Simulation summary

Ca4Ag3Bi in R-3m / r2SCAN meta-GGA / B0: 36 GPa
MgCuAgZn6 in Cm / PET-OMat-S (machine-learned potential) / B0: 73 GPa
Sn5Se5S in C2/m / DFT (PBEsol) / B0: 49 GPa
BeCu2Cl4 in I-42m / DFT (PBEsol) / B0: 33 GPa